Q: What does revPBE give for rhombohedral TaCu intermetallic in R3̄m (remark: doubtful: it includes the strain energy of another functional's geometry)?
A: The formation energy is 0.29 eV/atom.

Task: estimate the PET-OMat-S (machine-learned potential) result for cubic Hg₂Pb intermetallic in Fd3̄m.
Answer: volume 28.0 Å³/atom

Q: What does EAM (force field) give for monoclinic CoNiCu intermetallic in Cm?
A: The shear modulus (Hill average) is 66.29 GPa, the Young's modulus (Hill average) is 172.8 GPa, the Poisson's ratio (Hill average) is 0.303, the longitudinal speed of sound in a polycrystal is 5.153 km/s, the transverse speed of sound in a polycrystal is 2.737 km/s and the elastic Debye temperature is 405.4 K.

Task: estimate the DFT (PBE) result for tetragonal RuNiCuAl intermetallic in P4mm.
Answer: density of states within about 0.2 eV of the Fermi level 1.003 states/eV per atom

Q: What does DFT (PBEsol) give for orthorhombic cobalt nickel boride CoNiB₂ in Pmn2₁?
A: The density of states within about 0.2 eV of the Fermi level is 0.454 states/eV per atom.

Task: estimate the DFT-LDA result for W3Mo3Co7 in R3m.
Answer: net magnetic moment 0.11 μB/atom

Q: What does DFT-LDA give for an isolated sheet of AgSbBr₄?
A: The ionization energy is 6.11 eV.

Task: estimate the SevenNet-l3i5 (machine-learned potential) result for cubic lead yttrium niobium oxide Pb₂YNbO₆ in Fm3̄m (constrained to the Ba₂YNbO₆ lattice) (remark: without LO-TO splitting).
Answer: highest zone-center phonon frequency 756 cm-1